{"formula": "NiO2", "sg": "P63mc, #186", "xc": "vdW-DF-cx", "remark": "doubtful: it relaxed to a cell whose proportions differ from the given one's by over 8%", "theoretical energy gap [eV]": 0.67}
{"formula": "YPt6B2", "sg": "P6/mmm, #191", "xc": "DFT-HSE06", "theoretical energy gap [eV]": 0.00}